First-principles data

When trigonal SnGa3NaP4 (P3m1) (temperature: 300) is calculated with hybrid DFT (HSE06), the lattice thermal conductivity in its best direction at 300 K by the Boltzmann equation in HSE06 is 10.65 W/(m K), the mean lattice thermal conductivity with one isotope of each element at 300 K by the Boltzmann equation in HSE06 is 7.89 W/(m K), the share of the heat-carrying phonons' scattering that is by four-phonon collisions at 300 K by the Boltzmann equation in HSE06 is 18.3 %, the free path beyond which half of the heat is carried at 300 K by the Boltzmann equation in HSE06 is 39.2 nm, the lattice thermal conductivity along a at 300 K by the Boltzmann equation in HSE06 is 10.65 W/(m K) and the lattice thermal conductivity along b at 300 K by the Boltzmann equation in HSE06 is 10.65 W/(m K). When orthorhombic SnCa2O4 (Pmc21) is calculated with hybrid DFT (HSE06), the lattice thermal conductivity in its best direction at 300 K by the Boltzmann equation in HSE06 is 7.24 W/(m K). When trigonal Be2MgN2 (P-3m1) (temperature: 300, grain: 20) is calculated with hybrid DFT (HSE06), the lattice thermal conductivity in its best direction at 300 K by the Boltzmann equation in HSE06 is 50.11 W/(m K), the mean lattice thermal conductivity with one isotope of each element at 300 K by the Boltzmann equation in HSE06 is 45.52 W/(m K), the share of the heat-carrying phonons' scattering that is by four-phonon collisions at 300 K by the Boltzmann equation in HSE06 is 3.7 %, the free path beyond which half of the heat is carried at 300 K by the Boltzmann equation in HSE06 is 40.0 nm, the lattice thermal conductivity along a at 300 K by the Boltzmann equation in HSE06 is 50.11 W/(m K) and the lattice thermal conductivity along b at 300 K by the Boltzmann equation in HSE06 is 50.11 W/(m K). When zircon-type LuVO4 (I41/amd) (temperature: 300) is calculated with hybrid DFT (HSE06), the lattice thermal conductivity in its best direction at 300 K by the Boltzmann equation in HSE06 is 7.22 W/(m K), the mean lattice thermal conductivity with one isotope of each element at 300 K by the Boltzmann equation in HSE06 is 6.40 W/(m K), the share of the heat-carrying phonons' scattering that is by four-phonon collisions at 300 K by the Boltzmann equation in HSE06 is 6.3 %, the free path beyond which half of the heat is carried at 300 K by the Boltzmann equation in HSE06 is 25.4 nm, the lattice thermal conductivity along a at 300 K by the Boltzmann equation in HSE06 is 5.97 W/(m K) and the lattice thermal conductivity along b at 300 K by the Boltzmann equation in HSE06 is 5.97 W/(m K). In experiments on LuVO4 (I41/amd), the thermal conductivity is 9.77 W/(m K) (zircon type, along c). When KCuO2 (Pmmm) (temperature: 300) is calculated with hybrid DFT (HSE06), the lattice thermal conductivity in its best direction at 300 K by the Boltzmann equation in HSE06 is 27.82 W/(m K), the mean lattice thermal conductivity with one isotope of each element at 300 K by the Boltzmann equation in HSE06 is 11.10 W/(m K), the share of the heat-carrying phonons' scattering that is by four-phonon collisions at 300 K by the Boltzmann equation in HSE06 is 20.0 %, the free path beyond which half of the heat is carried at 300 K by the Boltzmann equation in HSE06 is 10.0 nm, the lattice thermal conductivity along a at 300 K by the Boltzmann equation in HSE06 is 27.82 W/(m K) and the lattice thermal conductivity along b at 300 K by the Boltzmann equation in HSE06 is 2.44 W/(m K). When orthorhombic AuKS (Ccc2) (temperature: 300) is calculated with hybrid DFT (HSE06), the lattice thermal conductivity in its best direction at 300 K by the Boltzmann equation in HSE06 is 0.98 W/(m K), the mean lattice thermal conductivity with one isotope of each element at 300 K by the Boltzmann equation in HSE06 is 0.81 W/(m K), the share of the heat-carrying phonons' scattering that is by four-phonon collisions at 300 K by the Boltzmann equation in HSE06 is 15.0 %, the free path beyond which half of the heat is carried at 300 K by the Boltzmann equation in HSE06 is 19.3 nm, the lattice thermal conductivity along a at 300 K by the Boltzmann equation in HSE06 is 0.72 W/(m K) and the lattice thermal conductivity along b at 300 K by the Boltzmann equation in HSE06 is 0.98 W/(m K). We ran hybrid DFT (HSE06) on cubic SnAuLa (F-43m) (temperature: 300) and found that its lattice thermal conductivity in its best direction at 300 K by the Boltzmann equation in HSE06 is 3.06 W/(m K), its mean lattice thermal conductivity with one isotope of each element at 300 K by the Boltzmann equation in HSE06 is 3.08 W/(m K), its share of the heat-carrying phonons' scattering that is by four-phonon collisions in HSE06 at 300 K is 10 %, its free path beyond which half of the heat is carried at 300 K by the Boltzmann equation in HSE06 is 78.1 nm, its lattice thermal conductivity along a at 300 K by the Boltzmann equation in HSE06 is 3.06 W/(m K) and its lattice thermal conductivity along b at 300 K by the Boltzmann equation in HSE06 is 3.06 W/(m K). When tetragonal AlCuSi2As4 (P-42c) is calculated with hybrid DFT (HSE06), the lattice thermal conductivity in its best direction at 300 K by the Boltzmann equation in HSE06 is 28.02 W/(m K). When monoclinic Sm2GeO5 (P21/c) (temperature: 300) is calculated with hybrid DFT (HSE06), the lattice thermal conductivity in its best direction at 300 K by the Boltzmann equation in HSE06 is 2.55 W/(m K), the mean lattice thermal conductivity with one isotope of each element at 300 K by the Boltzmann equation in HSE06 is 2.13 W/(m K), the share of the heat-carrying phonons' scattering that is by four-phonon collisions at 300 K by the Boltzmann equation in HSE06 is 9.0 %, the free path beyond which half of the heat is carried at 300 K by the Boltzmann equation in HSE06 is 13.2 nm, the lattice thermal conductivity along a at 300 K by the Boltzmann equation in HSE06 is 1.68 W/(m K) and the lattice thermal conductivity along b at 300 K by the Boltzmann equation in HSE06 is 2.32 W/(m K). We ran hybrid DFT (HSE06) on β-Sr2SiO4 (P21/c) and found that its lattice thermal conductivity in its best direction at 300 K by the Boltzmann equation in HSE06 is 2.06 W/(m K). When BaSnF6 (R-3) (temperature: 300) is calculated with hybrid DFT (HSE06), the lattice thermal conductivity in its best direction at 300 K by the Boltzmann equation in HSE06 is 1.09 W/(m K), the mean lattice thermal conductivity with one isotope of each element at 300 K by the Boltzmann equation in HSE06 is 1.01 W/(m K), the share of the heat-carrying phonons' scattering that is by four-phonon collisions at 300 K by the Boltzmann equation in HSE06 is 29.7 %, the free path beyond which half of the heat is carried at 300 K by the Boltzmann equation in HSE06 is 1.5 nm, the lattice thermal conductivity along a at 300 K by the Boltzmann equation in HSE06 is 0.98 W/(m K) and the lattice thermal conductivity along b at 300 K by the Boltzmann equation in HSE06 is 0.98 W/(m K). We ran hybrid DFT (HSE06) on triclinic Co6CaO12 (P-1) (temperature: 300) (remark: without scattering by spins) and found that its lattice thermal conductivity in its best direction at 300 K by the Boltzmann equation in HSE06 is 46.89 W/(m K), its mean lattice thermal conductivity with one isotope of each element at 300 K by the Boltzmann equation in HSE06 is 30.71 W/(m K), its lattice thermal conductivity along a at 300 K by the Boltzmann equation in HSE06 is 46.65 W/(m K), its lattice thermal conductivity along b at 300 K by the Boltzmann equation in HSE06 is 42.09 W/(m K) and its lattice thermal conductivity along c at 300 K by the Boltzmann equation in HSE06 is 17.97 W/(m K). We ran hybrid DFT (HSE06) on orthorhombic Cu2BaK2O3 (Amm2) (temperature: 300) and found that its lattice thermal conductivity in its best direction at 300 K by the Boltzmann equation in HSE06 is 1.75 W/(m K), its mean lattice thermal conductivity with one isotope of each element at 300 K by the Boltzmann equation in HSE06 is 1.47 W/(m K), its share of the heat-carrying phonons' scattering that is by four-phonon collisions at 300 K by the Boltzmann equation in HSE06 is 10.6 %, its free path beyond which half of the heat is carried at 300 K by the Boltzmann equation in HSE06 is 29.1 nm, its lattice thermal conductivity along a at 300 K by the Boltzmann equation in HSE06 is 1.75 W/(m K) and its lattice thermal conductivity along b at 300 K by the Boltzmann equation in HSE06 is 1.43 W/(m K). When tetragonal ordered CdSe0.5S0.5 (P-4m2) (temperature: 300) is calculated with hybrid DFT (HSE06), the lattice thermal conductivity in its best direction at 300 K by the Boltzmann equation in HSE06 is 11.81 W/(m K), the mean lattice thermal conductivity with one isotope of each element at 300 K by the Boltzmann equation in HSE06 is 12.06 W/(m K), the share of the heat-carrying phonons' scattering that is by four-phonon collisions at 300 K by the Boltzmann equation in HSE06 is 32.9 %, the free path beyond which half of the heat is carried at 300 K by the Boltzmann equation in HSE06 is 349.5 nm, the lattice thermal conductivity along a at 300 K by the Boltzmann equation in HSE06 is 11.81 W/(m K) and the lattice thermal conductivity along b at 300 K by the Boltzmann equation in HSE06 is 11.81 W/(m K). When orthorhombic TaCuAgCsTe4 (Pma2) is calculated with hybrid DFT (HSE06), the lattice thermal conductivity in its best direction at 300 K by the Boltzmann equation in HSE06 is 0.61 W/(m K). When tetragonal CoKO2 (P4/nmm) (temperature: 300) is calculated with hybrid DFT (HSE06) (remark: without scattering by spins), the lattice thermal conductivity in its best direction at 300 K by the Boltzmann equation in HSE06 is 9.39 W/(m K), the mean lattice thermal conductivity with one isotope of each element at 300 K by the Boltzmann equation in HSE06 is 8.01 W/(m K), the lattice thermal conductivity along a at 300 K by the Boltzmann equation in HSE06 is 9.39 W/(m K), the lattice thermal conductivity along b at 300 K by the Boltzmann equation in HSE06 is 9.39 W/(m K) and the lattice thermal conductivity along c at 300 K by the Boltzmann equation in HSE06 is 5.10 W/(m K). We ran hybrid DFT (HSE06) on orthorhombic PtCa2O4 (Pbam) (temperature: 300) and found that its lattice thermal conductivity in its best direction at 300 K by the Boltzmann equation in HSE06 is 29.55 W/(m K), its mean lattice thermal conductivity with one isotope of each element at 300 K by the Boltzmann equation in HSE06 is 16.11 W/(m K), its share of the heat-carrying phonons' scattering that is by four-phonon collisions at 300 K by the Boltzmann equation in HSE06 is 8.8 %, its free path beyond which half of the heat is carried at 300 K by the Boltzmann equation in HSE06 is 39.6 nm, its lattice thermal conductivity along a at 300 K by the Boltzmann equation in HSE06 is 7.28 W/(m K) and its lattice thermal conductivity along b at 300 K by the Boltzmann equation in HSE06 is 10.99 W/(m K). When zinc-blende BN (temperature: 300, grain: 20) is calculated with hybrid DFT (HSE06), the lattice thermal conductivity in its best direction at 300 K by the Boltzmann equation in HSE06 is 971.28 W/(m K), the mean lattice thermal conductivity with one isotope of each element at 300 K by the Boltzmann equation in HSE06 is 2142.22 W/(m K), the share of the heat-carrying phonons' scattering that is by four-phonon collisions at 300 K by the Boltzmann equation in HSE06 is 0.5 %, the free path beyond which half of the heat is carried at 300 K by the Boltzmann equation in HSE06 is 383.3 nm, the lattice thermal conductivity along a at 300 K by the Boltzmann equation in HSE06 is 971.28 W/(m K) and the lattice thermal conductivity along b at 300 K by the Boltzmann equation in HSE06 is 971.28 W/(m K). When it is measured, the thermal conductivity is 749 W/(m K) (cubic, 300 K). When trigonal SnAl2Ga3KP6 (P3m1) is calculated with hybrid DFT (HSE06), the lattice thermal conductivity in its best direction at 300 K by the Boltzmann equation in HSE06 is 17.89 W/(m K). When orthorhombic Ca3N2 (Pbca) (temperature: 300) is calculated with hybrid DFT (HSE06), the lattice thermal conductivity in its best direction at 300 K by the Boltzmann equation in HSE06 is 4.95 W/(m K), the mean lattice thermal conductivity with one isotope of each element at 300 K by the Boltzmann equation in HSE06 is 4.56 W/(m K), the share of the heat-carrying phonons' scattering that is by four-phonon collisions at 300 K by the Boltzmann equation in HSE06 is 3.0 %, the free path beyond which half of the heat is carried at 300 K by the Boltzmann equation in HSE06 is 31.5 nm, the lattice thermal conductivity along a at 300 K by the Boltzmann equation in HSE06 is 4.95 W/(m K) and the lattice thermal conductivity along b at 300 K by the Boltzmann equation in HSE06 is 4.39 W/(m K). We ran hybrid DFT (HSE06) on tetragonal PtPdS2 (P42/m) and found that its lattice thermal conductivity in its best direction at 300 K by the Boltzmann equation in HSE06 is 32.17 W/(m K). We ran hybrid DFT (HSE06) on rutile GeO2 (P42/mnm) and found that its lattice thermal conductivity in its best direction at 300 K by the Boltzmann equation in HSE06 is 62.82 W/(m K). When InGa3N4 (Cm) is calculated with hybrid DFT (HSE06), the lattice thermal conductivity in its best direction at 300 K by the Boltzmann equation in HSE06 is 99.38 W/(m K). We ran hybrid DFT (HSE06) on triclinic Sn7Ba4K2Sb2O24 (P-1) (temperature: 300) and found that its lattice thermal conductivity in its best direction at 300 K by the Boltzmann equation in HSE06 is 5.10 W/(m K), its mean lattice thermal conductivity with one isotope of each element at 300 K by the Boltzmann equation in HSE06 is 3.31 W/(m K), its share of the heat-carrying phonons' scattering that is by four-phonon collisions at 300 K by the Boltzmann equation in HSE06 is 6.4 %, its free path beyond which half of the heat is carried at 300 K by the Boltzmann equation in HSE06 is 33.1 nm, its lattice thermal conductivity along a at 300 K by the Boltzmann equation in HSE06 is 1.60 W/(m K) and its lattice thermal conductivity along b at 300 K by the Boltzmann equation in HSE06 is 3.25 W/(m K).